Simulation summary

[r2SCAN] Mg₁₂Ga₆Sn in R-3: 5p-projected electron count per Sn site in the occupied bands = 4.1, EF-referenced center of mass of the occupied Sn 5p partial DOS = -2.95 eV
[r2SCAN] C₈H₆BrNS in P2₁2₁2₁: bandgap (r2SCAN, SOC not included) = 2.34 eV
[HSE06] Cu₃GaV₄O₁₄ in P1: calculated bandgap energy = 0.18 eV
[r²SCAN+rVV10] BaRuAs in P4/nmm: interband ε2 at 0.5 eV = 14, interband ε2 at 0.75 eV = 17, interband ε2 at 1 eV = 18, interband ε2 at 1.25 eV = 14, interband ε2 at 1.5 eV = 16, interband ε2 at 2 eV = 9.7